hexagonal ZrNiIr in P6_3/mmc / r²SCAN / incompressibility 221 GPa